DFT results

[hybrid DFT (HSE06)] zinc-blende SiGe, Ir_{Si} defect, an ordered alloy, charge 0, spin 1/2, about C3v symmetry, nucleus: Si with 4 Ge at 2.39 to 2.40 Å, 4.03 Å from the atom with the most spin, mean of 3 alike: net spin on the atom (in its Voronoi cell) = 0.046 electrons, net s spin on the atom (in its PAW sphere) = 0.005 electrons, net p spin on the atom (in its PAW sphere) = 0.016 electrons, net d spin on the atom (in its PAW sphere) = 0.001 electrons
[PBEsol on HSE06 geometries] sinoite (Si2N2O), Co_{Si} defect, charge 0, spin 5/2, about C1 symmetry, nucleus: Si with 1 O at 1.60 Å and 3 N at 1.72 to 1.73 Å, 3.21 Å from the atom with the most spin: net spin on the atom (in its Voronoi cell) = 0.018 electrons
[r²SCAN on HSE06 geometries] 4H-SiC (P63mc), Mg on Si's site next to interstitial O, 4H polytype, charge +1, spin 1/2, on the quasi-cubic site of Si, about C1 symmetry, nucleus: C with 4 Si at 1.87 to 1.90 Å, 2.85 Å from the atom with the most spin: net spin on the atom (in its Voronoi cell) = 0.064 electrons
[r²SCAN on HSE06 geometries] β-Ga2O3, Li_{Ga}–Ca_{Ga} pair, charge -2, spin 1/2, on the Ga site with 4 O at a mean 1.84 Å and the Ga site with 6 O at a mean 2.00 Å, about C1 symmetry, nucleus: Ga with 4 O at 1.78 to 1.89 Å, 3.01 Å from the atom with the most spin: net spin on the atom (in its Voronoi cell) = -0.002 electrons
[hybrid DFT (HSE06)] monoclinic ZrO2, Nb_{Zr}–N_{O} pair, charge +1, spin 1/2, on the O site with 3 Zr at a mean 2.09 Å, about C1 symmetry, nucleus: Nb with 6 O at 1.91 to 2.23 Å and 1 N at 2.02 Å, part of the defect, 2.02 Å from the atom with the most spin (remark: this charge is never the stable one): net spin on the atom (in its Voronoi cell) = -0.023 electrons, net s spin on the atom (in its PAW sphere) = -0.002 electrons, net p spin on the atom (in its PAW sphere) = -0.001 electrons, net d spin on the atom (in its PAW sphere) = -0.028 electrons
[PBEsol on HSE06 geometries] diamond cubic Si, Se_{Si}–Au_{Si} pair, charge +1, spin 1, about C3v symmetry, nucleus: Si with 3 Si at 2.33 to 2.34 Å and 1 Au at 2.40 Å, 2.4 Å from the atom with the most spin, mean of 3 alike (remark: the ground state is unsure): net spin on the atom (in its Voronoi cell) = 0.211 electrons
[hybrid DFT (HSE06)] monoclinic HfO2, Y_{Hf}–Y_{Hf} pair, charge -1, spin 1/2, about C1 symmetry, nucleus: Hf with 7 O at 2.05 to 2.21 Å, 2.09 Å from the atom with the most spin (remark: a lower, rearranged state exists): net spin on the atom (in its Voronoi cell) = -0.017 electrons, net s spin on the atom (in its PAW sphere) = -0.001 electrons, net p spin on the atom (in its PAW sphere) = -0.001 electrons, net d spin on the atom (in its PAW sphere) = -0.018 electrons
[DD-PBE0 on HSE06 geometries] zinc-blende InP, V_{P}–Mg_{In} pair, charge +1, spin 1/2, about C3v symmetry, nucleus: In with 4 P at 2.55 to 2.59 Å, 4.02 Å from the atom with the most spin, mean of 6 alike (remark: this charge is never the stable one): net spin on the atom (in its Voronoi cell) = 0.006 electrons